Simulation summary

Q: What does SevenNet-0 (machine-learned potential) give for GaAl3S6 in Cm?
A: The lowest optical phonon at the zone centre (negative if imaginary) is 63.10 cm⁻¹.

Task: estimate the r²SCAN result for Ta2O5 in Cmmm (+3% uniaxial strain along [100]).
Answer: lowest optical phonon at the zone centre (negative if imaginary) -73.00 cm⁻¹

Task: estimate the GGA-PBEsol result for Ba2ScTaO6 in Pmm2, No. 25 (-1% (010) biaxial strain).
Answer: lowest optical phonon at the zone centre (negative if imaginary) 64.88 cm⁻¹

Q: What does GGA-PBEsol give for NbMoRuCo in Pmmm, No. 47?
A: The lowest optical phonon at the zone centre (negative if imaginary) is 104.7 cm⁻¹.

Task: estimate the MACE-MPA-0 (machine-learned potential) result for AuInTe2 in P3m1, No. 156.
Answer: lowest optical phonon at the zone centre (negative if imaginary) 24.25 cm⁻¹

Q: What does LDA give for MnCo2 in P-3m1?
A: The lowest optical phonon at the zone centre (negative if imaginary) is 133.7 cm⁻¹.

Q: What does EAM (force field) give for CoPdPt2Ni4 in Pmmm, No. 47?
A: The lowest optical phonon at the zone centre (negative if imaginary) is 89.01 cm⁻¹.

Task: estimate the GGA-PBE result for MgGeO3 (magnesium metagermanate) in R32, No. 155 (4 GPa).
Answer: lowest optical phonon at the zone centre (negative if imaginary) 210.5 cm⁻¹, mean electronic relative permittivity 3.805, long-wavelength refractive index (mean over directions) 1.951 and birefringence (extraordinary less ordinary index) 0.040
As measured, MgGeO3 (phase not stated) at ambient pressure has a refractive index of 1.759 (at 589 nm, greatest principal value).